compound	system	method	remark	energy barrier for the surface reaction from the adsorbed initial state [eV]
the reaction MoF5* → MoF4* + F* on Mo(110) precovered with 10.7 NH per nm²	1.12 nm² cell	r2SCAN+rVV10//rev-vdW-DF2	the same calculation in rev-vdW-DF2 missed its lab check on clean surfaces' barriers; the layer rearranges into a higher form than its reference, and a lower one may exist; an adsorbed state may be short-lived; it may split as it lands; the barrier may be too high, as the path starts above the reactants' lowest state; the saddle has no imaginary mode on a rigid slab	0.48
Cl-loss step SiClN(C(CH3)(NCH3))(CH3)* → SiN(C(CH3)(NCH3))(CH3)* + Cl* on the mixed Ni/Si-terminated NiSi(010) slab (axes b < a < c)	-	optB88-vdW//rev-vdW-DF2	the same calculation in rev-vdW-DF2 missed its lab check	0.41